| crystal | space group | case | method | remark | result |
|---|---|---|---|---|---|
| ordered Cd₀.₅Hg₀.₅S | P3m1 | Bi substitutional on S (next to 4 Cd), 1/16 substitution | r²SCAN | - | substitution energy E_sub 3.11 eV |
| Sc10In3Sb3 | P-62m | neutral Sb vacancy, 32-atom cell, from the pure elements | rMS-RPBEl | doubtful: it includes the strain energy of another functional's geometry | energy of formation 3.76 eV |
| VB₃ | C2/m | - | GGA-PBEsol | - | density of states within about 0.4 eV of the Fermi energy 0.185 states/eV per atom; shear modulus (VRH average) 249.2 GPa; isotropic Young's modulus in the Voigt–Reuss–Hill (VRH) scheme 576.2 GPa; Poisson's ratio ν_H in the Hill approximation 0.156; longitudinal wave velocity of the polycrystalline aggregate 11.59 km/s; polycrystalline shear wave velocity 7.402 km/s |
| (010) ordered AlAs₀.₅Sb₀.₅ surface | R3̄m | film thickness 9.5 Å | HSE06 | - | workfunction 4.28 eV |